crystal, system, functional, remark, result
reduced-density amorphous InGaZnO₄ (ρ = 5.24 g cm⁻³), "Zn atom (bonded to 4 O at 1.92 to 2.01 Å), melt-quench model no. 3, without defects", r2SCAN with semicore states, such values missed their lab check; a learned potential made the glass, nuclear quadrupole coupling constant C_Q of ⁶⁷Zn 39.2 MHz
amorphous 2:1:3 indium-gallium-zinc oxide, "Zn atom (bonded to 4 O; to 5 O without the defect; 3.79 Å from the defect) at an O vacancy holding one H (charge -1; as H on metal; the missing O was bonded to 2 In and 1 Zn; nearest metals Zn at 1.8 Å, In at 2.1 Å, In at 2.3 Å, In at 3.3 Å and In at 3.4 Å)", LAK on r2SCAN geometries, "such values missed their lab check; a learned potential made the glass; metals trap two of the electrons, and in HSE06 such forms are almost never as stable as charge +1; includes a lasting rearrangement of the glass", nuclear quadrupole coupling constant C_Q of ⁶⁷Zn -24.7 MHz
amorphous Ga-Zn oxide (Ga:Zn = 1:5), "Zn atom (bonded to 3 O and 1 H; to 4 O without the defect; 1.74 Å from the defect) at an O vacancy holding one H (charge -1; as H on metal; the missing O was bonded to 1 Ga and 2 Zn; nearest metals Zn at 1.8 Å, Zn at 2.1 Å, Zn at 2.7 Å, Zn at 2.7 Å and Ga at 2.9 Å)", HSE06 on r2SCAN geometries, "such values missed their lab check; a learned potential made the glass; metals trap two of the electrons, and in HSE06 such forms are almost never as stable as charge +1", nuclear quadrupole coupling constant C_Q of ⁶⁷Zn -23.8 MHz
amorphous 3:1:2 indium-gallium-zinc oxide, "Zn atom (neighbours O at 1.92, 1.93, 2.01 and 2.07 Å; nearest metal Ga at 3.07 Å; 2.28 Å from the defect) at interstitial H (charge +1; as a hydroxyl; nearest metals Zn at 2.3 Å, Ga at 2.4 Å, Zn at 2.7 Å, In at 2.8 Å and Ga at 2.9 Å)", DFT (r2SCAN), such values missed their lab check; a learned potential made the glass, nuclear quadrupole coupling constant C_Q of ⁶⁷Zn -26.0 MHz; quadrupolar asymmetry 0.54